Computed values

According to r2SCAN+rVV10 on rev-vdW-DF2 geometries, an ordered monolayer of the carboxylic acid C12H25NO2 (R-COOH → RCOO* + ½ H2, R = 11-aminoundecyl) on bare Ag(111) surface (surface density 4.63 molecules per nm², 1 in each cell) (remark: this kind of calculation missed its lab check; such changes were mostly too negative) has a change in work function on coating of -0.39 eV.

According to rev-vdW-DF2, an ordered monolayer of the sulfonic acid C6H6O3S (R-SO3H → RSO3* + H*, R = phenyl, H* on a surface anion) on bare monoclinic ZrO2(001) (3.73 molecules per nm², 1 per cell) (remark: this kind of calculation missed its lab check; such changes were mostly too negative; the surface may rebuild to a lower form; includes a rearrangement of the surface) has a change in work function on coating (the step in the vacuum level, with no band bending) of -2.06 eV.

At the rev-vdW-DF2 level, an ordered monolayer of the alcohol C18H38O (R-OH → RO* + ½ H2, R = octadecyl) on bare Pt(111) surface (surface density 5 molecules per nm², 1 in each cell) (remark: this kind of calculation missed its lab check; such changes were mostly too negative) shows a change in work function on coating of -1.34 eV.

At the optB88-vdW on rev-vdW-DF2 geometries level, an ordered monolayer of the alcohol C8H18O (R-OH → RO* + ½ H2, R = octyl) on bare Ir(111) surface (surface density 5.24 molecules per nm², 1 in each cell) (remark: this kind of calculation missed its lab check; such changes were mostly too negative; noisy by about 0.05 eV) shows a change in work function on coating of -1.28 eV.

At the rev-vdW-DF2 level, an ordered monolayer of the sulfonic acid C18H38O3S (R-SO3H → RSO3* + ½ H2, R = octadecyl) on bare Rh(111) surface (surface density 3.22 molecules per nm², 1 in each cell) (remark: this kind of calculation missed its lab check; such changes were mostly too negative) shows a change in work function on coating of -0.25 eV.

At the rev-vdW-DF2 level, an ordered monolayer of the phosphonic acid C18H39O3P (R-PO(OH)2 → RPO3H* + ½ H2, R = octadecyl) on clean ZrN(100) surface (surface density 3.18 molecules per nm², 1 in each cell) (remark: this kind of calculation missed its lab check; such changes were mostly too negative) shows a change in work function on coating of 0.15 eV.

At the optB88-vdW on rev-vdW-DF2 geometries level, an ordered monolayer of the amine C10H6F17N (R-NH2 → RNH2*, R = 1H,1H,2H,2H-perfluorodecyl) on bare tetragonal SrTiO3(001), TiO2-ended (surface density 2.2 molecules per nm², 2 in each cell) (remark: this kind of calculation missed its lab check; such changes were mostly too negative) shows a change in work function on coating (the step in the vacuum level, with no band bending) of -0.97 eV.

According to r2SCAN+rVV10 on rev-vdW-DF2 geometries, an ordered monolayer of the silanetriol C10H7F17O3Si (O-H* + R-Si(OH)3 → O-Si(OH)2R* + H2O, R = 1H,1H,2H,2H-perfluorodecyl) on hydroxylated rutile SnO2(110), with 4.7 terminal OH and 4.7 bridging OH per nm² (surface density 2.33 molecules per nm², 1 in each cell) (remark: this kind of calculation missed its lab check; sensitive to the slab's thickness; such changes were mostly too negative; the silanes aren't cross-linked) has a change in work function on coating (the step in the vacuum level, with no band bending) of 1.41 eV.

At the rev-vdW-DF2 level, an ordered monolayer of the carboxylic acid C8H8O2 (R-COOH → RCOO* + H*, R = benzyl, H* on a surface anion) on bare (101) surface of anatase TiO₂ (surface density 3.45 molecules per nm², 2 in each cell) (remark: this kind of calculation missed its lab check; such changes were mostly too negative) shows a change in work function on coating (the step in the vacuum level, with no band bending) of -1.15 eV.

According to r2SCAN+rVV10 on rev-vdW-DF2 geometries, an ordered monolayer of the carboxylic acid C5H10O2 (R-COOH → RCOO* + H*, R = butyl, H* on a surface anion) on bare rutile GeO₂(110) (surface density 3.74 molecules per nm², 2 in each cell) (remark: this kind of calculation missed its lab check; sensitive to the slab's thickness; such changes were mostly too negative) has a change in work function on coating (the step in the vacuum level, with no band bending) of -2.48 eV.

According to optB88-vdW on rev-vdW-DF2 geometries, an ordered monolayer of the carboxylic acid C7H6O2 (R-COOH → RCOO* + ½ H2, R = phenyl) on clean RuAl(110) surface (surface density 3.19 molecules per nm², 2 in each cell) (remark: this kind of calculation missed its lab check; r2SCAN+rVV10's magnetism here may be an artefact; such changes were mostly too negative; noisy by about 0.05 eV; a carboxylate has bent over, and binds through its carbon too; a ring has leant over, and binds through its carbons) has a change in work function on coating of -1.09 eV.

At the rev-vdW-DF2 level, an ordered monolayer of the phosphonic acid C10H6F17O3P (R-PO(OH)2 → RPO3* + H2, R = 1H,1H,2H,2H-perfluorodecyl) on bare Co(0001) surface (surface density 2.72 molecules per nm², 1 in each cell) (remark: this kind of calculation missed its lab check; such changes were mostly too negative) shows a change in work function on coating of 0.67 eV.